DFT results

crystal & space group & case & functional & remark & result \\
\hline
Mg$_{2}$YAu & Cmcm & - & optB86b-vdW & - & density of states within about 0.2 eV of the Fermi level 0.636 states/eV per atom \\
TaW$_{2}$Mo & Fm$\bar{3}$m & neutral vacancy on the tungsten sublattice (V$_{W}$), 32-atom cell & optB88-vdW & - & density of states within about 0.4 eV of the Fermi level 0.578 states/eV per atom \\
(001)-oriented iron orthovanadate-IV surface & - & 9.5 Å film & GGA-PBEsol & not the ground state & mean distance to the nearest neighbour 1.773 Å; distance between the film's outermost nuclei 8.802 Å; shortest distance between two atoms 1.682 Å \\
Y$_{2}$Co$_{12}$P$_{7}$ & P$\bar{6}$ & scandium replacing yttrium (Sc$_{Y}$) (15-fold site), 1 in 4 & PET-OMat-S (machine-learned potential) & - & substitution energy -0.04 eV \\
CoPt$_{2}$ & I4/mmm & - & GGA-PBEsol & - & density of states within about 0.4 eV of the Fermi level 1.064 states/eV per atom; spin polarisation near the Fermi level -38.10 %; largest spin moment on one atom 2.017 μB \\
In$_{3}$Ga$_{2}$AlN$_{6}$ & R3 & silicon replacing gallium (Si$_{Ga}$) (site 1 of 2), 1 in 4 & GGA-PBEsol & - & substitution energy -0.34 eV \\
CaPd3Au2 & P6/mmm & - & r²SCAN & - & density of states within about 0.4 eV of the Fermi level 0.513 states/eV per atom \\
ZrPtSi$_{2}$ & Cmcm & arsenic replacing silicon (As$_{Si}$) (3-fold site), 1 in 36 & SevenNet-l3i5 (machine-learned potential) & - & substitution energy 0.78 eV \\
LaScZn$_{4}$ & F$\bar{4}$3m & neutral antisite zinc on the scandium sublattice (Zn$_{Sc}$), 24-atom cell & LDA & - & density of states within about 0.4 eV of the Fermi level 0.682 states/eV per atom \\
nickel monoselenide & P$\bar{3}$m1 & neutral vacancy on the selenium sublattice (V$_{Se}$), 36-atom cell & r2SCAN+rVV10 & - & density of states within about 0.4 eV of the Fermi level 0.819 states/eV per atom \\
Ni$_{7}$AgB$_{4}$ & Imma & middle pair & HSE12s & doubtful: it includes the strain energy of another functional's geometry & interaction energy of the pair (negative for attraction) -0.233 eV \\
CeO & Fm-3m & (110) surface, 12.2 Å film & GGA-PBEsol & - & work function 2.46 eV \\
Sc2N & P63mc & (11-20) surface, 6.4 Å film & r2SCAN+D3(BJ) & doubtful: the cells may differ in a second way, such as a distortion that only some of them made, so their differences needn't come from the stated change & surface energy 1.98 J/m² \\
(110)-oriented MgZnSi$_{2}$O$_{6}$ surface & C2/c & 12.9 Å film & HSE & - & calculated smallest direct gap 5.140 eV \\
Al5P4As & Cm & neutral P-on-As antisite, 50-atom cell & HSE & - & mean outward shift of the defect site's first shell of neighbours -0.061 Å; largest shift of a host atom 0.062 Å \\
CoPd$_{3}$Zn$_{4}$ & P4/mmm & - & r²SCAN & - & calculated band gap 0.00 eV \\
Sr8BiSb5 & I-4 & neutral O interstitial, 28-atom cell, from the pure elements & HSE & doubtful: it includes the strain energy of another functional's geometry & formation energy -2.89 eV \\
Sr6Au9Ag3Al10Cd2 & P2 & far pair & BEEF-vdW & doubtful: it includes the strain energy of another functional's geometry & interaction energy of the pair (negative for attraction) -0.020 eV \\
KSrBr$_{3}$ & R$\bar{3}$ & neutral vacancy on the strontium sublattice (V$_{Sr}$), 30-atom cell, from the pure elements & LDA & doubtful: it includes the strain energy of another functional's geometry & formation energy 7.42 eV \\
Sr$_{2}$Ag$_{3}$In$_{6}$ & P31m & - & r2SCAN+D3(BJ) & - & density of states within about 0.4 eV of the Fermi level 0.396 states/eV per atom \\
Mg$_{5}$CuZn$_{4}$ & P4/mmm & neutral antisite magnesium on the zinc sublattice (Mg$_{Zn}$) (14-fold site), 40-atom cell, from the pure elements & GGA-PBEsol & - & formation energy 0.30 eV \\
CaY$_{3}$Al$_{8}$ & R3m & - & LDA & - & density of states within about 0.4 eV of the Fermi level 0.543 states/eV per atom \\
Zr$_{3}$AlC$_{2}$ MAX phase & P6$_{3}$/mmc & indium replacing zirconium (In$_{Zr}$) (6-fold site), 1 in 18 & HSE & - & substitution energy 5.69 eV \\
Bi2O3 & Pbcn & (010) surface, 10.4 Å film & LDA & - & ionization energy 5.13 eV \\